DFT results

orthorhombic stannous sulfide (Pnma), mobile electrons by r²SCAN+SOC (remark: The undoped crystal's own electrons and holes change the coefficient by 10 μV/K or more up to 10¹⁸ per cm³ at 600 K and up to 10¹⁹ at 900 K, and the second set's often at heavier doping and lower temperature too. Those values hang on the gap, and on giving electrons and holes the same relaxation time. r2SCAN usually makes a gap too narrow. HSE06 gives these bands a gap of 0.66 eV) -> Seebeck coefficient at 300 K (doping 1e+18 per cm³) -346 μV/K, Seebeck coefficient at 300 K (doping 1e+19 per cm³) -163 μV/K, Seebeck coefficient at 300 K (doping 1e+20 per cm³) -48 μV/K
Y2GeO5 (yttrium oxyorthogermanate) (Pnma), evaluated at temperature T = 600 K by r2SCAN -> lattice thermal conductivity within one 100 nm grain (a) 2.6 W/(m K), lattice thermal conductivity within one 100 nm grain (b) 4.5 W/(m K), lattice thermal conductivity within one 100 nm grain (c) 2.5 W/(m K)
Cs2S2O8 (cesium peroxydisulfate) (P2_1/c), mobile electrons by r²SCAN+SOC (remark: The electrons are so heavy that they may hop rather than move in bands, which the calculation assumes) -> highest power factor over relaxation time (300 K) 2.1 ×10¹⁰ W/(m K² s), highest power factor over relaxation time (600 K) 1.2 ×10¹⁰ W/(m K² s), highest power factor over relaxation time (900 K) 0.79 ×10¹⁰ W/(m K² s)
NH4Al(CO3)(OH)2 (ammonium aluminium carbonate hydroxide) (Pnma) by r²SCAN+rVV10 -> highest phonon frequency 3593 cm-1, highest longitudinal phonon frequency at gamma 3593 cm-1, mean phonon frequency 1072 cm-1, Debye temperature of the mean phonon frequency 2056 K, widest phonon gap 1351 cm-1, zero point energy 199.4 meV/atom
La2SrSe4 (I-42d), free holes by r²SCAN+SOC -> highest power factor over relaxation time (300 K) 11 ×10¹⁰ W/(m K² s), highest power factor over relaxation time (600 K) 27 ×10¹⁰ W/(m K² s), highest power factor over relaxation time (900 K) 37 ×10¹⁰ W/(m K² s)
MgSr2AsP (Cmc2_1) by r²SCAN+rVV10 and r²SCAN -> strongest Raman line 109 cm-1, strongest Raman line percent of area 23, strongest Raman line efficiency 330 ×10⁻⁹ per cm per sr, total Raman efficiency 1400 ×10⁻⁹ per cm per sr, mean electronic permittivity 7.16
anhydrite III (anhydrous calcium sulfate) (P6_222), free holes by HSE06+SOC -> highest power factor over relaxation time (300 K) 6.4 ×10¹⁰ W/(m K² s), highest power factor over relaxation time (600 K) 9.7 ×10¹⁰ W/(m K² s), highest power factor over relaxation time (900 K) 11 ×10¹⁰ W/(m K² s)
ordered Hf0.875Zr0.125O2 (P-1), mobile electrons by r²SCAN+SOC -> Seebeck coefficient at 300 K (doping 1e+18 per cm³) -590 μV/K, Seebeck coefficient at 300 K (doping 1e+19 per cm³) -393 μV/K, Seebeck coefficient at 300 K (doping 1e+20 per cm³) -205 μV/K, Seebeck coefficient at 300 K (doping 1e+21 per cm³) -55 μV/K
Rb3Se2S (P-62m) by r²SCAN+rVV10 -> mean phonon frequency (Rb) 76 cm-1, mean phonon frequency (Se) 107 cm-1, mean phonon frequency (S) 182 cm-1
CH4N3Rb (rubidium guanidinate) (Pnma) by r²SCAN+rVV10 -> highest phonon frequency 3463 cm-1, mean phonon frequency 1073 cm-1, Debye temperature of the mean phonon frequency 2059 K, widest phonon gap 1469 cm-1, zero point energy 199.6 meV/atom, isochoric specific heat at 298 K 0.702 J/(g K)
Mg2MnNb2O8 (C2/c), at 300 K by r²SCAN+U -> frequency below which heat is carried in 100 nm grains (50%) 87 cm-1, frequency below which heat is carried in 100 nm grains (90%) 324 cm-1
V3MnO8 (Cm), evaluated at temperature T = 600 K by r²SCAN+U -> median free path (heat carriers) 12 nm, median speed (heat carriers) 3.4 km/s, median lifetime (heat carriers) 2.6 ps
Y2Ru2O7 (Fd-3m) by r2SCAN -> rms displacement along one axis at 298 K (Y) 0.073 Å, rms displacement along one axis at 298 K (Ru) 0.052 Å, rms displacement along one axis at 298 K (O) 0.072 Å
2H-plumbous iodide (P-3m1) by r²SCAN+SOC -> undoped conductivity over relaxation time (900 K) 0.00013 ×10¹⁸ per Ω m s
AgCuCdSiSe4 (I-4) by r2SCAN -> mean static permittivity 11.1, mean polar phonon 23 meV, mean phonon 19 meV
chalcopyrite copper aluminium disulphide (I-42d) by HSE06 -> electronic permittivity 5.48, refractive index 2.34, birefringence 0.016, reflectance below the gap 0.161, electronic polarisability 10.5 Å³ per formula unit; vs expt.: refractive index = 2.4 (chalcopyrite)
HfCaLi2F8 (I-4), mobile electrons by HSE06+SOC (remark: The electrons are so heavy that they may hop rather than move in bands, which the calculation assumes) -> Seebeck coefficient at 900 K (doping 1e+18 per cm³) -823 μV/K, Seebeck coefficient at 900 K (doping 1e+19 per cm³) -625 μV/K, Seebeck coefficient at 900 K (doping 1e+20 per cm³) -426 μV/K, Seebeck coefficient at 900 K (doping 1e+21 per cm³) -222 μV/K
BaCo2(PO4)2 (R-3) by r²SCAN+U and HSE06 -> highest polar longitudinal frequency 1168 cm-1
Mo3RbSe3 (P6_3/m) by r²SCAN+SOC (remark: The undoped crystal's own electrons and holes change the coefficient by 10 μV/K or more up to 10²⁰ per cm³ at 300 K, up to 10²⁰ at 600 K and up to 10²⁰ at 900 K, and the second set's often at heavier doping and lower temperature too. Those values, of which some even have their sign reversed, hang on the gap, and on giving electrons and holes the same relaxation time. r2SCAN can close a real gap. HSE06 gives these bands no gap) -> undoped conductivity over relaxation time (300 K) 54 ×10¹⁸ per Ω m s, undoped conductivity over relaxation time (600 K) 64 ×10¹⁸ per Ω m s, undoped conductivity over relaxation time (900 K) 65 ×10¹⁸ per Ω m s
ordered ZnTe0.5Se0.5 (R3m) by r²SCAN+rVV10 -> mean phonon frequency (Zn) 143 cm-1, mean phonon frequency (Te) 124 cm-1, mean phonon frequency (Se) 152 cm-1
TiIn2MnO6 (R3) by r²SCAN+U and HSE06 (remark: signs depend on the cell's orientation) -> piezoelectric stress coefficient (e11) -0.51 C/m², piezoelectric stress coefficient (e14) 0.39 C/m², piezoelectric stress coefficient (e15) -0.70 C/m², piezoelectric stress coefficient (e22) -0.22 C/m², piezoelectric stress coefficient (e31) -0.75 C/m², piezoelectric stress coefficient (e33) -1.52 C/m²
Tl2PtCl6 (Fm-3m) by r²SCAN+SOC -> undoped carriers of each sign (900 K) 2.1e+16 per cm³
AlPS4 (aluminium thiophosphate) (I-4) by r2SCAN -> strongest Raman line 284 cm-1, strongest Raman line percent of area 31, strongest Raman line efficiency 590 ×10⁻⁹ per cm per sr, total Raman efficiency 1900 ×10⁻⁹ per cm per sr, mean electronic permittivity 4.74
MnMg3Se4 (Pmn2_1), evaluated at temperature T = 300 K by r²SCAN+rVV10 -> cubic forces at classical thermal displacements percent of harmonic 22, four phonon percent of heat carrying phonons scattering 19, tunnelling percent of conductivity 1